[RPBE//r2SCAN+rVV10] adatom on Mo(110), reaction Mo(CO)2* → Mo(CO)2(g) at the added Mo atom (originally bonded to 4 Mo), 1.75 nm^2 surface supercell (remark: not checked against measurements; a state may be metastable): etch product desorption energy = 5.32 eV
[HSE06-D3//r2SCAN+rVV10] MoF₆ adsorbed on the hydroxylated monoclinic HfO₂ (001) surface (7.6 bridging OH/nm²), coverage 0.95 per nm², reacted: split into MoOF5 (with O from the surface, on Hf) and F (on Hf), 1 Mo-F bond opened (remark: not checked against measurements; other products may be lower): reactive adsorption energy E_ads vs. gas-phase adsorbate (more negative = stronger binding) = -3.19 eV
[LAK on r2SCAN geometries] amorphous InZnO_x (In/Zn = 1/5), In atom (bonded to 5 O; 3.69 Å from the defect) at an O vacancy holding one H (charge -1; as H on metal; the missing O was bonded to 2 In and 2 Zn; nearest metals Zn at 1.8 Å, In at 2.3 Å, In at 2.4 Å, Zn at 2.7 Å and Zn at 3.6 Å) (remark: such values missed their lab check, which had only other elements; a learned potential made the glass; it may ionize in a larger cell; metals trap two of the electrons, and in HSE06 such forms are almost never as stable as charge +1): ¹¹⁵In quadrupole coupling C_Q (eQV_zz/h) = 337 MHz
[PBE0-D3(BJ)/SMD//B3LYP-D4] aqueous cleavage of the Ge-Si bond of GeH2-Si on an edge of a ten-atom cage cut from silicon and capped with H, as on a (100) face, with Si elsewhere (a cluster model of SiGe) by OH⁻, reactants plus 3 explicit H2O, etchant conc. 1 M, direct non-adduct route (remark: this method missed its lab check; the change with temperature is unreliable; ωB97M-V's barriers for Ge and SiGe are far above those from measured etch rates): log10 of the pseudo-first-order Eyring rate constant per bond in s⁻¹ at 80 °C and 1 mol/L etchant = -5.6
[LDA] polar orthorhombic (Pca21) HfO2 with Y on 6.25% of the cation sites and Nb on 6.25% of the cation sites, clamped to the polar phase's (001) plane at +2% biaxial strain, in its own lowest orientation, one quasi-random Hf28Y2Nb2O64 cell (remark: not checked against measurements): relative energy with respect to the ferroelectric Pca2_1 film = -11.0 meV per formula unit
[r2SCAN] Nb (space group Im-3m), interstitial O, 108-site supercell: max. elastic dipole eigenvalue P_max = 12.2 eV
[B3LYP-D4/C-PCM] the aqueous cleavage of the Al-N bond of Al(NH2)2(NH3)-NHAl(NH2)2(NH3) (a cluster model of AlN) by HF with H3O⁺, 3 further explicit waters, etchant at 1 mol/L, its parts already together, a path on which the metal first binds the new group (remark: this method missed its lab check; the metal has fewer neighbors than in many solids, so may react far more easily than its film; the metal may hold too few waters; ωB97M-V's barriers on metals are below measured ones; forms with a further bridge, which can be much lower, were left out): free energy rise between the two structures that determine the ωB97M-V barrier (25 °C) = 70.2 kJ/mol
[r2SCAN] amorphous In-Ga-Zn-O (In:Ga:Zn = 1:4:1), 15 O atoms (those within 4 Å of the defect) at an O vacancy holding one H (charge +1; as H on metal; the missing O was bonded to 2 Ga; nearest metals Ga at 1.8 Å, Ga at 2.4 Å, Zn at 2.7 Å, Ga at 2.9 Å and Zn at 3.0 Å) (remark: not checked against measurements; a learned potential made the glass; without the cell's charged background, about 0.2 eV higher per unit of positive charge): average O 1s XPS binding-energy shift (initial-state approximation, referenced to the same atoms without the defect) = 0.12 eV
[LDA] HfO₂ (polar orthorhombic Pca2₁) doped with Be on 3.12% of the cation sublattice and charge-balanced by vacancies on 1.56% of O sites, single-domain (111) epitaxial film at -2% in-plane biaxial strain, single Hf₃₁BeO₆₃ SQS, 1 ∥ long axis, 3 ∥ polarization defined relative to the fluorite phase (remark: not checked against measurements): C44 = 94 GPa, C55 = 106 GPa, C66 = 141 GPa
[ωB97M-V//ωB97X-D3(BJ)] pre-reaction complex of the gas-phase protolysis Ti(OH)₃Cl + H₂O → Ti(OH)₄ + HCl, S = 0 (remark: not checked against measurements): enthalpy relative to the separated reactants at 298 K = -37.1 kJ/mol
[HSE06] Zn_Si point defect close to the interface of amorphous SiO₂ on amorphous InGaZnO₄, 2.3 Å into the amorphous SiO2 from interface 1, at a site bonded to 4 O, Fermi level at the VBM of amorphous InGaZnO4, against hcp Zn and Si (remark: one site in one model; includes a wider rearrangement of the stack; not converged with the cell's size; a hybrid's energy for a metal is a doubtful reference; not checked against measurements): defect formation energy in charge state +2 = 5.68 eV, defect formation energy in charge state +1 = 6.58 eV, defect formation energy in charge state 0 = 7.97 eV
[PBEsol ΔSCF on HSE06 geometries] Hf₀.₅Zr₀.₅O₂ (orthorhombic, (100) orientation) on SiO₂ (amorphous), Zr atom (bonded to 6 O at 1.99 to 2.47 Å; 2.3 Å from the defect's centre; 1.5 Å into the orthorhombic Hf0.5Zr0.5O2 from the interface) at an O vacancy (charge +2; 0.4 Å into the orthorhombic Hf0.5Zr0.5O2 from the interface) in a stack (remark: atoms' shifts narrowly missed their lab check; one small model of the interface; the alloy is an ordered stand-in): Zr 3d core-level shift from the average line within undefected orthorhombic-phase Hf₀.₅Zr₀.₅O₂ = 0.78 eV, initial-state effect on the Zr 3d core-level shift relative to the mean Zr 3d line of defect-free orthorhombic Hf₀.₅Zr₀.₅O₂ = 0.73 eV, final-state binding-energy shift ΔE_final of Zr 3d w.r.t. the interior average of defect-free o-phase Hf₀.₅Zr₀.₅O₂ = 0.05 eV
[r2SCAN on HSE06 geometries] HfZrO4 (space group Pc), F on O's site next to W on Hf's site, polar orthorhombic phase, Hf and Zr in alternate (001) planes, charge -1, spin 1, on the O site with 2 Hf and 1 Zr at a mean 2.11 Å, about C1 symmetry, nucleus: O with 1 W at 2.05 Å, 1 Hf at 2.11 Å and 2 Zr at 2.13 to 2.22 Å, 2.05 Å from the atom with the most spin: CQ(¹⁷O) = -1.67 MHz, Voronoi spin population of the atom = 0.065 electrons
[r2SCAN + T-matrix and Boltzmann transport] monoclinic zirconia (space group No. 14), zirconium-site germanium, uncharged defects, mean over crystal directions (remark: this method missed its lab check; the host's anharmonic force constants fit less well than usual): κph (T = 300 K, n_def = 1 × 10¹⁷ cm⁻³) = 10.8 W/m-K, lattice thermal conductivity at 300 K for a defect concentration of 1 × 10¹⁸ cm⁻³ = 10.8 W/m-K, phonon thermal conductivity at 300 K and a defect density of 1 × 10¹⁹ cm⁻³ = 10.6 W/m-K, phonon thermal conductivity at 300 K and a defect density of 1 × 10²⁰ cm⁻³ = 9.46 W/m-K, phonon thermal conductivity at 300 K and a defect density of 1 × 10²¹ cm⁻³ = 5.97 W/m-K
[binary-encounter-Bethe (BEB) theory on G0W0 levels//ωB97X-D3(BJ)] gaseous TiF3Cl, name: chlorotrifluorotitanium (remark: not checked against measurements): electron collisional ionisation rate coefficient in a Maxwellian plasma with kT_e = 2 eV = 5.9e-17 m³/s, electron collisional ionisation rate coefficient in a Maxwellian plasma with kT_e = 3 eV = 7.8e-16 m³/s, electron collisional ionisation rate coefficient in a Maxwellian plasma with kT_e = 5 eV = 7.3e-15 m³/s, electron collisional ionisation rate coefficient in a Maxwellian plasma with kT_e = 10 eV = 4.9e-14 m³/s
[r2SCAN] amorphous Ga2O3, Ga atom (bonded to 6 O; 3.47 Å from the defect) at an O vacancy with one H 2.9 Å away (charge -1; as H on metal; the missing O was bonded to 3 Ga; the metals nearest to the vacant site are Ga at 1.3 Å, Ga at 1.6 Å, Ga at 2.6 Å, Ga at 3.5 Å and Ga at 3.5 Å) (remark: not checked against measurements; a learned potential made the glass; metals trap two of the electrons; without the cell's charged background, about 0.2 eV higher per unit of positive charge; with the core hole its sign may differ): initial-state contribution to the Ga 1s binding energy shift from the average over Ga atoms in the defect-free film = 0.00 eV, Ga 1s BE shift (initial state only, same atom, defective minus pristine) = -0.31 eV